Q: What does r2SCAN+rVV10 give for Fr2PtS2 in Immm?
A: The field gradient Vzz (Fr) is -20.1 ×10²¹ V/m², the field gradient's asymmetry (Fr) is 0.71, the field gradient Vzz (S) is -11.3 ×10²¹ V/m², the field gradient's asymmetry (S) is 0.62, the quadrupole coupling size (S) is 19.0 MHz and the highest NQR line (S) is 10.1 MHz.

Q: What does DFT (r2SCAN) give for Nb3Ni6Al2 in Im-3m?
A: The colour CIELAB (L*) is 83, the colour CIELAB (a*) is 0.00, the colour CIELAB (b*) is 2 and the colour CIELAB (C*) is 2.

Q: What does r2SCAN+rVV10 give for FrPb2F5 in I4/mmm?
A: The electron density of states mass is 0.75 m_e, the effective density of conduction states at 300 K is 1.6e+19 per cm³, the distance to the next conduction band is 0.25 eV, the hole mass is 0.93 m_e, the hole density of states mass is 2.5 m_e and the effective density of valence states at 300 K is 9.8e+19 per cm³.

Q: What does r2SCAN+rVV10 give for LaSeCl in Pnma?
A: The field gradient Vzz (La) is 1.66 ×10²¹ V/m², the field gradient's asymmetry (La) is 0.02, the quadrupole coupling size (La) is 8.28 MHz, the highest NQR line (La) is 1.77 MHz, the field gradient Vzz (Se) is -5.72 ×10²¹ V/m² and the field gradient's asymmetry (Se) is 0.14.

Q: What does DFT (r2SCAN) give for LaMgAu2Ga2 in P-3m1?
A: The wavelength (dip in reflectance) is 390 nm and the reflectance (dip in reflectance) is 46 %.

Q: What does DFT (r2SCAN) give for Sr2InSn2 in C2/m?
A: The absorption of a small sphere in water (400 to 700 nm) is 12 μm²/μm³ and the absorption of a small sphere in water (700 to 1350 nm) is 4.6 μm²/μm³.

Q: What does DFT (r2SCAN) give for K2TiTeO6 in R3?
A: The calculated least direct gap with spin-orbit coupling is 2.97 eV.

Q: What does r2SCAN+U give for Ag3PuI2F6 in C2/m?
A: The electrons per atom (filled shells, Ag 4d) is 9.9, the band centre from the valence band top (filled shells, Ag 4d) is -2.34 eV, the electrons per atom (filled shells, Pu 6d) is 1.2, the band centre from the valence band top (filled shells, Pu 6d) is -5.40 eV, the electrons per atom (filled shells, Pu 5f) is 4.5 and the band centre from the valence band top (filled shells, Pu 5f) is -3.67 eV.